Simulation summary

KP3I4 (space group P-1) | r2SCAN+rVV10 | enthalpy of formation: -0.41 eV atom⁻¹
CuTiTeO5 (space group P-1) | r2SCAN+rVV10 | enthalpy of formation: -1.82 eV atom⁻¹
ZrNbMn2B8 (zirconium niobium manganese boride) (space group P2/m) | r²SCAN | enthalpy of formation: -0.57 eV atom⁻¹
CuPO3 (space group Pma2) | r²SCAN | enthalpy of formation: -1.64 eV atom⁻¹
V3O4 (space group I41/amd) | r2SCANh | enthalpy of formation: -2.76 eV atom⁻¹
Cu3VO3 (copper vanadium oxide) (space group P21) | r2SCAN+U | enthalpy of formation: -1.13 eV atom⁻¹
La2Yb2Te5 (lanthanum ytterbium telluride) (space group C2/m) | r²SCAN | enthalpy of formation: -1.83 eV atom⁻¹
LaHfSbO5 (space group P21/c) | r2SCAN+rVV10 | enthalpy of formation: -3.04 eV atom⁻¹